Computed values

When orthorhombic Nb-Mo-Rh compound Nb8MoRh7 (Fmmm) (dopants on nearby sites) is calculated with PBEsol (remark: doubtful), the pair interaction energy (negative = attractive) is -0.182 eV.
When rhombohedral magnesium manganese indium selenide (MgMnIn4Se8) (R3m) is calculated with PBEsol (remark: doubtful), the density of states within about 0.4 eV of the Fermi energy is 0.163 states/eV per atom.